Computed values

Hf$_\text{Y}$-V$_\text{O}$ in cubic Y$_{2}$O$_{3}$ (charge 0, spin 1/2, on the Y site with 6 O at a mean 2.28 Å, about C1 symmetry, nucleus: Y with 5 O at 2.27 to 2.34 Å, 3.92 Å from the atom with the most spin) was studied in DFT-HSE06 (remark: hardly checked against measurements for such a metal; the orbital term is left out, and may be large; the isotropic part lacks core polarization), where its ⁸⁹Y HFC principal value (smallest in magnitude) equals -60.0 MHz, its intermediate-magnitude principal component of A(⁸⁹Y) equals -61.3 MHz and its largest-magnitude principal component of A(⁸⁹Y) equals -69.8 MHz.